First-principles data

Ti3ZnO [Cmcm] by r²SCAN -> mass per unit volume 5.58 g/cc, energy relative to competing phases 0 meV per atom, cohesive energy Ec 4.96 eV per atom, DOS at EF 0.61 per eV per atom
CoMoB [Pnma] by r²SCAN -> mass per unit volume 9.11 g/cc, energy relative to competing phases 4 meV per atom, cohesive energy Ec 5.87 eV per atom, DOS at EF 0.26 per eV per atom
Sc7In3 [Cmmm] by r2SCAN+rVV10 -> mass per unit volume 4.78 g/cc, energy relative to competing phases 63 meV per atom, cohesive energy Ec 4.13 eV per atom, DOS at EF 0.63 per eV per atom
ullmannite-type IrSbSe [P2₁3] by r2SCAN+rVV10 -> mass per unit volume 10.92 g/cc, energy relative to competing phases -129 meV per atom, cohesive energy Ec 4.92 eV per atom [experimental value: density 11.04 g/cm³ (pyrite type, 298 K, ordered, X-ray density)]
Sc2ZnN [P63/mmc] by r²SCAN -> mass per unit volume 4.46 g/cc, energy relative to competing phases 165 meV per atom, cohesive energy Ec 4.71 eV per atom, DOS at EF 0.60 per eV per atom
AuI₂ [P-1] by r2SCAN+rVV10 -> mass per unit volume 7.32 g/cc, energy relative to competing phases 14 meV per atom, cohesive energy Ec 2.27 eV per atom
CoFe₃ [P4/mmm] by r²SCAN -> mass per unit volume 8.21 g/cc, energy relative to competing phases 5 meV per atom, cohesive energy Ec 4.81 eV per atom, DOS at EF 0.31 per eV per atom
orthorhombic SnSrO₃ [Pnma] by r²SCAN -> mass per unit volume 6.37 g/cc, energy relative to competing phases -39 meV per atom, cohesive energy Ec 5.20 eV per atom [experimental value: density 6.56 g/cm³ (orthorhombic, powder, X-ray density)]
ZrSmF₇ [P2₁] by r²SCAN -> mass per unit volume 4.27 g/cc, energy relative to competing phases 27 meV per atom
Ti₃Sr₂O₈ [C2/m] by r2SCAN+U -> mass per unit volume 4.83 g/cc
Cu4ZrTe4 [I-42m] by r²SCAN -> mass per unit volume 6.36 g/cc, energy relative to competing phases 43 meV per atom, cohesive energy Ec 3.76 eV per atom
AlBi₂Se₂BrCl₄ [P-1] by r2SCAN+rVV10 -> mass per unit volume 4.94 g/cc, energy relative to competing phases -3 meV per atom, cohesive energy Ec 3.28 eV per atom
Sc3AsTe2 [C2/m] by vdW-DF3-opt2 -> mass per unit volume 5.51 g/cc, energy relative to competing phases 38 meV per atom, DOS at EF 0.59 per eV per atom
SnMgPr [I4/mmm] by r²SCAN -> mass per unit volume 5.63 g/cc, energy relative to competing phases -56 meV per atom, DOS at EF 0.42 per eV per atom
InCu₃ [P6₃/mmc] by r²SCAN -> mass per unit volume 9.18 g/cc, energy relative to competing phases 21 meV per atom, cohesive energy Ec 3.53 eV per atom, DOS at EF 0.32 per eV per atom
Sn₅Se₆ [C2/m] by vdW-DF-cx -> mass per unit volume 5.98 g/cc, energy relative to competing phases 24 meV per atom, DOS at EF 0.36 per eV per atom
HfY₄N₅ [I4] by r²SCAN -> mass per unit volume 7.22 g/cc, energy relative to competing phases 12 meV per atom, cohesive energy Ec 6.65 eV per atom, DOS at EF 0.14 per eV per atom
ordered Hf₀.₇₅Ti₀.₂₅O₂ [I-42m] by r²SCAN -> mass per unit volume 9.04 g/cc, energy relative to competing phases 35 meV per atom, cohesive energy Ec 7.52 eV per atom
Ta3Ni2Si [Fd-3m] by r²SCAN -> mass per unit volume 13.32 g/cc, energy relative to competing phases 84 meV per atom, cohesive energy Ec 6.73 eV per atom, DOS at EF 0.66 per eV per atom
Cs₂GeI₂Cl₄ [I4/mmm] by r²SCAN -> mass per unit volume 3.88 g/cc, energy relative to competing phases 36 meV per atom, cohesive energy Ec 2.84 eV per atom
ThOs2Si2 [I4/mmm] by rev-vdW-DF2 -> mass per unit volume 12.77 g/cc, energy relative to competing phases -116 meV per atom, DOS at EF 0.55 per eV per atom
MnAg₂SiSe₄ [Pmn2₁] by r²SCAN -> mass per unit volume 5.15 g/cc, energy relative to competing phases 13 meV per atom, cohesive energy Ec 3.45 eV per atom
S-phase Al₂CuMg by r²SCAN -> mass per unit volume 3.63 g/cc, energy relative to competing phases -27 meV per atom, cohesive energy Ec 3.39 eV per atom, DOS at EF 0.27 per eV per atom
SnK [I4₁/acd] by r²SCAN -> mass per unit volume 3.42 g/cc, energy relative to competing phases -151 meV per atom, cohesive energy Ec 2.43 eV per atom
CoPd5 [C2/m] by r²SCAN -> mass per unit volume 11.28 g/cc, energy relative to competing phases 14 meV per atom, cohesive energy Ec 4.21 eV per atom, DOS at EF 0.89 per eV per atom
Mg₂BaLi₂Ge₂ [R-3m] by rev-vdW-DF2 -> mass per unit volume 3.62 g/cc, energy relative to competing phases -2 meV per atom, DOS at EF 0.12 per eV per atom
ZrTm₄N₅ [I4/m] by r²SCAN -> mass per unit volume 10.51 g/cc, energy relative to competing phases 1 meV per atom, DOS at EF 0.14 per eV per atom
Y2HgTe [Cmcm] by r²SCAN -> mass per unit volume 7.52 g/cc, energy relative to competing phases -1 meV per atom, cohesive energy Ec 3.83 eV per atom, DOS at EF 0.59 per eV per atom
GdIr3B2 [P6/mmm] by r²SCAN -> mass per unit volume 15.62 g/cc, energy relative to competing phases 10 meV per atom, cohesive energy Ec 7.03 eV per atom, DOS at EF 0.14 per eV per atom
Gd₂CaTe₄ [C2/m] by r²SCAN -> mass per unit volume 5.71 g/cc, energy relative to competing phases 2 meV per atom, cohesive energy Ec 4.48 eV per atom
InS [P6₃/mmc] by rev-vdW-DF2 -> mass per unit volume 4.61 g/cc, energy relative to competing phases 15 meV per atom [experimental value: InS (orthorhombic, Pnnm): density 5.2 g/cm³ (298 K)]
ZrCa₂O₄ [Pbam] by r2SCAN+rVV10 -> mass per unit volume 4.26 g/cc, energy relative to competing phases -6 meV per atom, cohesive energy Ec 6.67 eV per atom